Task: estimate the r2SCAN molecular dynamics result for one impact of a neutral 25 eV Cl atom on p(2×2) asymmetric-dimer model of clean Si(100) (incidence along the surface normal, impact parameter 1.79 Å with respect to first-layer Si and 0.84 Å with respect to Si at 1.4 Å depth, surface temperature 0 K, depth counted downward from the top host atom) (remark: one trajectory, not a mean).
Answer: nearest-neighbor distance d_NN of the projectile at 0.8 fs 3.76 Å, nearest-neighbor distance d_NN of the projectile at 6.1 fs 3.22 Å, nearest-neighbor distance d_NN of the projectile at 11.3 fs 2.70 Å, nearest-neighbor distance d_NN of the projectile at 16.5 fs 2.24 Å, nearest-neighbor distance d_NN of the projectile at 21.6 fs 1.87 Å and nearest-neighbor distance d_NN of the projectile at 27.2 fs 1.77 Å

Task: estimate the r2SCAN molecular dynamics result for one impact of a neutral 25 eV Cl atom on reconstructed β-Si3N4(0001) surface, free of adsorbates (normal incidence, impact parameters 1.78 Å to N (0.8 Å deep) and 0.46 Å to Si (1.9 Å deep), slab at 0 K, depth measured from the topmost host atom, positive inward) (remark: one trajectory, not a mean).
Answer: nearest-neighbor distance d_NN of the projectile at 0.8 fs 3.39 Å, nearest-neighbor distance d_NN of the projectile at 6.1 fs 2.87 Å, nearest-neighbor distance d_NN of the projectile at 11.4 fs 2.41 Å, nearest-neighbor distance d_NN of the projectile at 16.8 fs 2.06 Å, nearest-neighbor distance d_NN of the projectile at 22.8 fs 1.56 Å and nearest-neighbor distance d_NN of the projectile at 25 fs 1.48 Å